Computed values

crystal	space group	case	method	result
CrZnSF5	P1	neutral Cr-on-Zn antisite (3-fold site), 32-atom cell	r2SCAN+rVV10	total magnetic moment per cell 14 μ_B; highest spin moment of any atom 2.629 μ_B
(11-20)-oriented Sr6Pt2Au surface	P-31m, No. 162	film thickness 3.7 Å	PBEsol	workfunction 2.61 eV